Computed values

With r2SCAN, we obtain for a Ga atom (bonded to 5 O; 2.96 Å from the defect) at an O vacancy holding one H (charge -1; as H on metal; the missing O was bonded to 2 In and 2 Ga; nearest metals Ga at 1.8 Å, Ga at 2.2 Å, In at 2.3 Å, In at 2.3 Å and Ga at 3.4 Å) in amorphous InGaZnO_x (In/Ga/Zn molar ratio 4/1/1) (remark: not checked against measurements; a learned potential made the glass; the structure isn't a minimum in HSE06; it may ionize in a larger cell; metals trap two of the electrons, and in HSE06 such forms are almost never as stable as charge +1; without the cell's charged background, about 0.2 eV higher per unit of positive charge; with the core hole its sign may differ) an initial-state contribution to the Ga 1s binding energy shift from the average over Ga atoms in the defect-free film of 0.10 eV and an initial-state gallium 1s core-electron binding energy minus that of the same atom without the defect of -0.04 eV.
With rev-vdW-DF2, we obtain for the reaction CH2C* → CH2* + C* on Al/Co-terminated CoAl(110) (remark: this method missed its lab check) a barrier height from the adsorbed reactant to the transition state of 1.98 eV.
With ωB97M-V//ωB97X-D3(BJ), we obtain for gaseous Mo(NtBu)Br⁻ (anion of: bromo(tert-butylimido)molybdenum) a spin multiplicity of the ground state of 3.
With transition-state theory on optB88-vdW//r²SCAN+rVV10, we obtain for the reaction Ru(EtCp)2 → Ru(EtCp)* + EtCp* (Ru(EtCp)2 = bis(ethylcyclopentadienyl)ruthenium) at a full inhibitor layer of acetic acid (bound by AcOH → C2H3O2* + ½ H2; 6.8 per nm²) on clean cobalt (0001) surface (lateral cell area 1.47 nm², under 10 Pa of gas) (remark: not checked against measurements; a structure isn't fully relaxed; a surface atom is drawn up, over an unknown barrier; from a constrained structure, not a true saddle; with estimated vibrations) a log10 k_fwd (k_fwd in s⁻¹, adsorbed reactant) at 250 °C of -34.9.